First-principles data

compound  space group  case  functional  result
BaIrTe₃  P2₁/c, monoclinic  -  r²SCAN  V/N 33.5 A^3/atom
CrIr₂Ag  P4/mmm, tetragonal  -  r²SCAN  formation enthalpy -0.14 eV atom⁻¹
GaGeCO6  P1  -  r²SCAN+rVV10  V/N 11.6 A^3/atom
Ti5AlSb2  I4/mcm  -  r²SCAN  formation enthalpy -0.57 eV atom⁻¹
2H-GaSb  -  -  r²SCAN+rVV10  V/N 28.4 A^3/atom
CuAu₂GeP₂  P1̄, triclinic  -  r²SCAN+rVV10  V/N 17.9 A^3/atom
Ca2La2O5  P-3  -  r²SCAN  formation enthalpy -3.42 eV atom⁻¹
TiVN2  I41/amd  double counting: following, bands: pbesol, kelvin: 600  PBEsol+DMFT at 600 K, paramagnetic  energy gap from paramagnetic DMFT 0.0 eV; largest PM-state long-lived site magnetic moment along one axis calculated with DMFT 1.90 μB; largest single-axis instantaneous local moment from dynamical mean-field theory 2.37 μB
Mg₂Ti₃  C2/m, monoclinic  -  r²SCAN  largest local moment 0.81 μB; saturation magnetization 0.00 T; abs((N_↑ − N_↓)/(N_↑ + N_↓)) at EF 0.00 %
ordered Mg₀.₈₇₅Zn₀.₁₂₅CoN  P4̄m2, tetragonal  -  r²SCAN  V/N 12.2 A^3/atom
MgAlSiN₃  Cc, monoclinic  -  HSE  magnetization M 0.00 μ_B/atom
B₃O₃N  P6₃/m, hexagonal  -  r²SCAN  formation enthalpy -2.00 eV atom⁻¹